potassium lithium bismuth oxide (KLi₆BiO₆) (space group R3̄m), +1.5% uniaxial strain along [1-100], other dimensions held
functional: GGA-PBE
energy relative to the unstrained cell: 0.795 meV/atom
uniaxial stress, positive in tension: 2.009 GPa

Ge₂Si (space group Imm2)
functional: Tersoff (force field)
remark: without LO-TO splitting
highest zone-center phonon frequency: 443 cm⁻¹

indium gallium nitride (InGa₂N₃) (space group R3), +1.2% biaxial strain in the (0001) plane
functional: GFN1-xTB (tight binding)
volume: 14.5 Å³ per atom

indium gallium aluminum phosphide (InGa₄AlP₆) (space group R3), +2% biaxial strain in the (0001) plane, other dimensions held
functional: DFT-LDA
calculated smallest direct gap: 0.899 eV

ordered Si₃.₅Ge₀.₅C₃ (space group Cm), at 4 GPa
functional: GFN1-xTB (tight binding)
calculated band gap: 0.00 eV

AsBaPPd₂ (space group P4/mmm), +3% biaxial strain in the (001) plane
functional: GGA-PBE
density of states within about 0.2 eV of the Fermi level: 0.318 states/eV per atom
mean in-plane stress, positive in tension: 3.208 GPa

TaMoS2Se2 (space group P-6m2)
functional: rev-vdW-DF2
bulk modulus: 54 GPa

CoNi4Cu5 (space group P-6m2), at 20 GPa
functional: GGA-PBEsol
volume: 10.0 Å³ per atom

Pb3HfSn2O9 (space group Cmmm), on the lattice of Pb3HfTi2O9
functional: SCAN
remark: doubtful
hole mass (harmonic mean over directions): 0.546 m_e

Hf2N2O (space group C2/c)
functional: GGA-PBEsol
formation energy: -2.33 eV per atom

SrCaHf2O6 (space group I-42m)
functional: GGA-PBE
volume: 13.5 Å³ per atom

PtCoO2 (space group R-3m)
functional: GGA-PBE
remark: doubtful: it includes the strain energy of another functional's geometry
formation energy: -0.83 eV per atom

C15 NaPt₂, at 2.5 GPa
functional: PET-OMat-S (machine-learned potential)
lowest optical phonon at the zone centre (negative if imaginary): 65.69 cm⁻¹

Hf3S5Se (space group P3m1)
functional: r²SCAN+rVV10
mean electron effective mass: 0.60 electron masses

strontium aluminum titanium oxide (SrAl₂TiO₆) (space group R32)
functional: MACE-MPA-0+D3(BJ) (machine-learned potential)
remark: without LO-TO splitting
highest zone-center phonon frequency: 819 cm⁻¹

tungsten sulfide (WS₂), sheet, +1.5% uniaxial strain along a shortest lattice vector
functional: PBE0@PBE
electron affinity: 3.44 eV

sodium lithium hydride (NaLi₂H₃) (space group P3̄m1), -1% uniaxial strain along [11-20]
functional: GGA-PBEsol
volume: 9.7 Å³ per atom

Tm2Ni5B4 (space group Fmmm)
functional: GGA-PBE
lattice constant a: 4.929 Å
lattice constant b: 8.983 Å
lattice constant c: 11.35 Å

BrSbSn (space group P3m1), on the lattice of SnAsBr
functional: r²SCAN
calculated band gap: 0.00 eV

hafnium cobalt palladium silicide (HfCo₂PdSi₄) (space group Pm), -2.25% biaxial strain in the (010) plane, other dimensions held
functional: r²SCAN
density of states within about 0.2 eV of the Fermi level: 0.392 states/eV per atom
energy relative to the unstrained cell: 18.95 meV/atom
mean in-plane stress, positive in tension: -10.39 GPa

CO₆Si₂ (space group C2), +2.4% uniaxial strain along [010], other dimensions held
functional: PBE+D3
calculated smallest direct gap: 6.472 eV

bismuth niobium carbide (BiNbC₂) (space group P6₃mc)
functional: HSEsol
calculated band gap: 0.83 eV

MgN₂Si (space group P3m1)
functional: DFT-LDA
formation energy: -1.33 eV per atom

BaSrMnSnO6 (space group P3m1)
functional: GGA-PBEsol
largest spin moment on one atom: 2.474 μB